PBEsol run on Cs2NaAlBr6 in Fm-3m, #225 finished: average electronic part of the relative permittivity = 3.342, orientationally averaged refractive index in the long-wavelength limit = 1.828, refractive index difference ne − no = 0.000
r2SCAN run on Ca2LaNbO6 in I4/m, #87 finished: average electronic part of the relative permittivity = 4.375, orientationally averaged refractive index in the long-wavelength limit = 2.091, refractive index difference ne − no = 0.036
PBEsol run on Na4BaSb2 in R-3m, #166 (remark: doubtful) finished: average electronic part of the relative permittivity = 9.939, orientationally averaged refractive index in the long-wavelength limit = 3.153
r2SCAN+D4 run on Mg2Si2P2SbAs in P1, #1 (remark: doubtful) finished: average electronic part of the relative permittivity = 9.007, orientationally averaged refractive index in the long-wavelength limit = 3.001
GAM run on Li2MgGeS4 in I-4, #82 finished: average electronic part of the relative permittivity = 4.048, orientationally averaged refractive index in the long-wavelength limit = 2.012, refractive index difference ne − no = 0.046
LDA run on NaIn2I3 in Immm, #71, biaxially strained by -4.5% in the (010) plane, cell otherwise fixed (remark: doubtful) finished: average electronic part of the relative permittivity = 8.252, orientationally averaged refractive index in the long-wavelength limit = 2.873
r2SCAN+D3(BJ)-ATM run on thortveitite-type scandium pyrogermanate finished: average electronic part of the relative permittivity = 3.577, orientationally averaged refractive index in the long-wavelength limit = 1.891 [experiment: refractive index = 1.847]
r2SCAN run on Na3TaSe4 in I-42m, #121 finished: average electronic part of the relative permittivity = 3.594, orientationally averaged refractive index in the long-wavelength limit = 1.896, refractive index difference ne − no = -0.015
EV93 run on MgZrIrIn in F-43m, #216 finished: average electronic part of the relative permittivity = 19.98, orientationally averaged refractive index in the long-wavelength limit = 4.470, refractive index difference ne − no = 0.000
PBEsol run on Be2CdS2Se in Cmc2_1, #36 finished: average electronic part of the relative permittivity = 6.285, orientationally averaged refractive index in the long-wavelength limit = 2.507
PBEsol run on BaSrAuBi in F-43m, #216 (remark: doubtful) finished: average electronic part of the relative permittivity = 27.53, orientationally averaged refractive index in the long-wavelength limit = 5.247
r2SCAN+D4 run on BaLa2S4 in Fd-3m finished: average electronic part of the relative permittivity = 4.471, orientationally averaged refractive index in the long-wavelength limit = 2.114, refractive index difference ne − no = 0.000
PBEsol run on ferroelectric orthorhombic hafnium oxide finished: average electronic part of the relative permittivity = 5.131, orientationally averaged refractive index in the long-wavelength limit = 2.265 [experiment: HfO2 (phase not stated): electronic permittivity = 4 (from refractive index squared), refractive index = 1.95 (infrared)]
PBEsol run on B2PAs in P-4m2, #115, under an applied pressure of 12 GPa (remark: doubtful) finished: average electronic part of the relative permittivity = 9.619, orientationally averaged refractive index in the long-wavelength limit = 3.101
r2SCAN run on CaPbCdO2ICl in Cm, #8 finished: average electronic part of the relative permittivity = 4.335, orientationally averaged refractive index in the long-wavelength limit = 2.082
PBEsol run on AgGaC4P2N2 in Cmm2, #35 finished: average electronic part of the relative permittivity = 2.869, orientationally averaged refractive index in the long-wavelength limit = 1.694
PBEsol run on Hf4Ir4BiSb3 in P-43m (remark: doubtful) finished: average electronic part of the relative permittivity = 17.12, orientationally averaged refractive index in the long-wavelength limit = 4.138
r2SCAN run on PbCd3Se2Te2 in Cm, #8 finished: average electronic part of the relative permittivity = 7.882, orientationally averaged refractive index in the long-wavelength limit = 2.808
LDA run on HfSnO4 in Pnc2 finished: average electronic part of the relative permittivity = 4.542, orientationally averaged refractive index in the long-wavelength limit = 2.131
PBEsol run on ordered In0.4Al0.6N in R3m, #160, under an applied pressure of 10 GPa (remark: doubtful) finished: average electronic part of the relative permittivity = 5.815, orientationally averaged refractive index in the long-wavelength limit = 2.411
PBEsol run on Na6O2S in P-31m, #162 (remark: doubtful) finished: average electronic part of the relative permittivity = 3.670, orientationally averaged refractive index in the long-wavelength limit = 1.916
PBEsol run on Ag2ZnSiSe2S2 in C2 (remark: doubtful) finished: average electronic part of the relative permittivity = 7.755, orientationally averaged refractive index in the long-wavelength limit = 2.785
AM05 run on AgBC4P4 in P-43m finished: average electronic part of the relative permittivity = 3.706, orientationally averaged refractive index in the long-wavelength limit = 1.925, refractive index difference ne − no = 0.000
r2SCAN run on Al2STeSe in Cc finished: average electronic part of the relative permittivity = 5.462, orientationally averaged refractive index in the long-wavelength limit = 2.337